DFT results

r2SCAN with semicore states gives an In atom (bonded to 5 O at 2.12 to 2.23 Å) in In2O3 with an amorphous structure (defect-free, quenched sample 2) (remark: such values missed their lab check, which had only other elements; a learned potential made the glass; the sign means little, as η is near 1) a ¹¹⁵In NMR quadrupolar coupling parameter C_Q of 154 MHz.
HSE06 on r2SCAN geometries predicts that an In atom (bonded to 6 O at 2.14 to 2.44 Å) in amorphous InZnO_x (In/Zn = 1/1) (defect-free, quenched sample 2) (remark: such values missed their lab check, which had only other elements; a learned potential made the glass; the sign means little, as η is near 1) has a ¹¹⁵In NMR quadrupolar coupling parameter C_Q of -197 MHz.
HSE06 on r2SCAN geometries predicts that an In atom (bonded to 6 O; 3.40 Å from the defect) at an O vacancy holding one H (charge -1; as H on metal; the missing O was bonded to 3 Ga; nearest metals Ga at 1.9 Å, Ga at 2.4 Å, Ga at 2.5 Å, Ga at 2.7 Å and Zn at 3.4 Å) in a-InGaZnO4 model prepared by cooling at 3 K/ps (remark: such values missed their lab check, which had only other elements; a learned potential made the glass; it may ionize in a larger cell; metals trap two of the electrons, and in HSE06 such forms are almost never as stable as charge +1) has a ¹¹⁵In NMR quadrupolar coupling parameter C_Q of -227 MHz.
LAK on r2SCAN geometries predicts that an In atom (bonded to 5 O; 2.77 Å from the defect) at interstitial H (charge +1; as a hydroxyl; nearest metals Zn at 2.5 Å, In at 2.5 Å, Zn at 2.7 Å, In at 2.8 Å and Ga at 3.5 Å) in amorphous In-Ga-Zn-O (In:Ga:Zn = 3:1:2) (remark: such values missed their lab check, which had only other elements; a learned potential made the glass; includes a lasting rearrangement of the glass) has a ¹¹⁵In NMR quadrupolar coupling parameter C_Q of -387 MHz.